Computed values

r²SCAN+D3(BJ)-ATM predicts that ordered Al0.5Ga1.5S3 (space group No. 1) has a mean electronic dielectric constant ε∞ of 5.202 and a static refractive index n(0) averaged over directions of 2.281.
PBEsol gives K2HSI (space group P21/m) an atomic volume of 30.5 Å^3/atom.